DFT results

When the reaction Ti(N(CH3)2)2Cl* → Ti(N(CH3)2)Cl* + N(CH3)2* on N/Ti-terminated TiN(100) is calculated with rev-vdW-DF2, the Ti-N distance in the transition state (breaking bond) is 3.41 Å, the magnitude of the transition state's imaginary frequency (rigid slab) is 148 cm-1, the net Bader charge on the adsorbate in the transition state is -0.58 e and the zero-point correction to the forward barrier is -0.04 eV.